Calculated properties

With PBE0-D3(BJ)//ωB97X-D3(BJ), we obtain for the gas-phase dissociative electron attachment e⁻ + ZrCl(OMe)3 → Zr(OMe)3 + Cl⁻ (remark: not checked against measurements) a thermochemical threshold at 0 K of 1.61 eV.
With HSE06 on r²SCAN geometries, we obtain for an In atom (bonded to 5 O and 1 H; to 6 O without the defect; 2.02 Å from the defect) at an O vacancy holding two H (charge 0; as two H on metals; the missing O was bonded to 1 In and 2 Ga; nearest metals Ga at 1.9 Å, Ga at 2.0 Å, In at 2.2 Å, In at 3.5 Å and Ga at 3.7 Å) in amorphous indium gallium oxide with an atomic In:Ga ratio of 1:1 (remark: such values missed their lab check, which had only other elements; a learned potential made the glass) a ¹¹⁵In NQCC (C_Q) of 223 MHz.
Calculations on an O atom (neighbours Ga at 1.85 Å (which has 3 O), Zn at 1.99 Å (4 O), In at 2.17 Å (5 O); 2.41 Å from the defect) at an O vacancy (charge 0; the missing O was bonded to 1 In, 2 Ga and 1 Zn; nearest metals Ga at 1.7 Å, Ga at 1.7 Å, Zn at 1.8 Å, In at 2.7 Å and Ga at 3.2 Å) in In-Ga-Zn oxide (amorphous, 1:3:6 metal atomic ratio) (broadened by 1 eV, energy scale aligned to the experimental peak of ZnO) with r²SCAN with half a core hole (remark: such values missed their lab check; a learned potential made the glass) yield a rising-edge energy at 0.25 Mb in the O K-edge absorption spectrum of 531.17 eV, an O K-edge absorption centroid position in the 528–548 eV window of 538.54 eV, an O K-edge XANES peak energy (peak 1 of 2) of 534.8 eV and an O K-edge XAS peak position (peak 2 of 2) of 540.6 eV.
Calculations on the gas-phase reaction CF2CCHC(CF2)OH → CF2CCC(CF2)OH + H with optB88-vdW//PBE0-D3(BJ) (remark: not checked against measurements) yield a heat of reaction, ΔH, at 298 K of 364.9 kJ/mol.